First-principles data

| formula | case | functional | remark | EA (Arrhenius) for volatile product desorption at 250 °C [eV] | lg(k_des/s⁻¹) for gaseous product desorption, T = 250 °C |
|---|---|---|---|---|---|
| chlorinated monoclinic HfO2(-111), with 2.3 terminal Cl and 6.9 bridging Cl per nm² | reaction Mo(CO)6 → Mo(CO)5* + CO, 1.31 nm² cell, gas at 10 Pa | transition-state theory on ωB97M-V//r2SCAN+rVV10 | not checked against measurements; includes the strain of a crowded layer | 0.09 | 12.8 |
| methylated amorphous SiO₂ as a model for SiOCH, with 2.8 Si–CH₃ nm⁻² and 1.4 OH nm⁻² | reaction O-H* + Mn(iPr-amd)2 → O-Mn(iPr-amd)* + HiPr-amd (Mn(iPr-amd)2 = bis(N,N'-diisopropylacetamidinato)manganese) at a full inhibitor layer of (dimethylamino)trimethylsilane (bound by SiMe3(NMe2) + H* → SiC3H9* + C2H7N; 0.7 per nm²), supercell area 1.45 nm², p_gas = 10 Pa | transition-state theory on HSE06-D3(BJ)//r2SCAN+rVV10 | not checked against measurements; one patch of a glass that a learned potential made; the slab may have a lower form; with estimated vibrations | 1.72 | 3.2 |